{"compound": "OsSi", "space_group": "Pm-3m", "method": "PBEsol on rescaled r2SCAN geometries", "remark": "not checked against measurements", "bulk ballistic conductance per area at 300 K (along [011]) [×10¹⁵ S/m²]": 0.470}
{"compound": "Pt2Al3", "space_group": "P-3m1", "method": "RPBE on rescaled r2SCAN geometries", "remark": "not checked against measurements", "bulk ballistic conductance per area at 300 K (along [2-1-10]) [×10¹⁵ S/m²]": 0.474}
{"compound": "OsAl", "space_group": "Pm-3m", "method": "DFT (r2SCAN)", "remark": "not checked against measurements", "bulk ballistic conductance per area at 300 K (along [1-10]) [×10¹⁵ S/m²]": 1.36}
{"compound": "hexagonal Si2Ta", "space_group": "P6222, hexagonal", "method": "PBEsol + non-self-consistent spin-orbit coupling on rescaled r2SCAN geometries", "remark": "not checked against measurements", "bulk ballistic conductance per area at 300 K (along [1-210]) [×10¹⁵ S/m²]": 0.372}